ωB97M-V//r2SCAN+rVV10 gives the reaction O-[C6H11]* + Ru(EtCp)2 → O-Ru(EtCp)* + [C6H11]EtCp (Ru(EtCp)2 = bis(ethylcyclopentadienyl)ruthenium) at a full inhibitor layer of 3-hexyne (bound by hexyne + H* → C6H11*; 2.5 per nm²) on amorphous HfO2 with 6.7 OH per 100 Å² of surface (surface cell area 1.19 nm²) (remark: not checked against measurements; one patch of a glass that a learned potential made) a reaction energy from the separated reactants to the adsorbed products of 1.53 eV.
harmonic transition-state theory on r2SCAN+rVV10//rev-vdW-DF2 gives CH3C(CH2)NCH(a) → CH2C(CH2)NCH(a) + H(a) on the Si-terminated (111) face of CoSi2 (remark: the same calculation in rev-vdW-DF2 missed its lab check on barriers) a log10 of the forward rate constant in s⁻¹ at 200 °C of 1.3, a log10 of the forward rate constant in s⁻¹ at 300 °C of 3.1, a log10 of the forward rate constant in s⁻¹ at 400 °C of 4.4 and a log10 of the reverse rate coefficient in s⁻¹ per surface site at 300 °C, for unit coverages of the reacting species of 3.0.
PBE0-D3(BJ)//ωB97X-D3(BJ) predicts that the gas-phase abstraction Co(tmeda)Cl2 + H → Co(CH3N(CH3)CH2CHN(CH3)CH3)Cl2 + H2 (tmeda: tetramethylethylenediamine) (remark: the same calculation in ωB97M-V missed its lab check on transition metals' reaction enthalpies; spin-contaminated) has a 298 K reaction enthalpy of -42.8 kJ/mol.
r²SCAN predicts that an H atom (neighbours Ga at 1.63 Å (which has 3 O), Zn at 1.97 Å (3 O); nearest O at 2.72 and 2.87 Å) at an O vacancy holding one H (charge +1; as H on metal; the missing O was bonded to 1 Ga and 3 Zn; nearest metals Ga at 1.8 Å, Zn at 1.9 Å, Zn at 2.9 Å, Zn at 3.1 Å and Ga at 3.3 Å) in a-InGaZnO4 (cooling rate 3 K/ps) (remark: such values missed their lab check, which had only other elements; a learned potential made the glass; includes a lasting rearrangement of the glass) has a NQCC C_Q for ²H of 0.064 MHz and an electric field gradient asymmetry parameter of 0.19.
binary-encounter-Bethe (BEB) theory on Hartree-Fock orbitals with an ωB97M-V threshold predicts that gaseous AlHFCl (name: chlorofluorohydridoaluminium) (remark: not checked against measurements) has a maximum total ionisation cross section by electron impact of 6.73 Å² and a peak position of the electron-impact ionization cross section of 76 eV.
ωB97M-V/SMD//B3LYP-D4 with no outer waters predicts that the formation of trigonal-bipyramidal [Mg(OH)(H2O)4]⁺(aq) from octahedral [Mg(OH)(H2O)5]⁺(aq) (both singlets) (mass-balanced with liquid-phase water) (remark: not checked against measurements) has a standard free energy change ΔG° at 25 °C of 9.8 kJ/mol.
r2SCAN+rVV10 predicts that Zn and Sn co-doped wurtzite GaN (12.5% and 12.5% of cation sites, respectively) (zero stress, one Ga36Zn6Sn6N48 special quasirandom structure (SQS)) has an effective coordination number of N of 3.9 and an average bond distance of N to its bonded neighbors of 1.969 Å.
PBEsol ΔSCF on HSE06 geometries predicts that an O atom (bonded to 1 H at 1.00 Å, 1 Sn at 1.97 Å and 1 Zn at 2.03 Å; bonded to the added H and Sn; 0.6 Å into the amorphous InGaZnO4 from the interface) at Sn on Ga's site with added H (charge +2; 0.5 Å into the amorphous InGaZnO4 from the interface) in a stack of Al2O3 on InGaZnO4 (both amorphous) (remark: atoms' shifts narrowly missed their lab check; one small model of the interface; includes a wider rearrangement of the stack; atoms move off their sites) has an O 1s chemical shift relative to the same atom in the absence of the defect of 1.21 eV, an initial-state O 1s binding energy shift relative to the same atom in the defect-free structure of 0.34 eV and a core-hole screening contribution to the O 1s shift with respect to the same atom in the absence of the defect of 0.87 eV.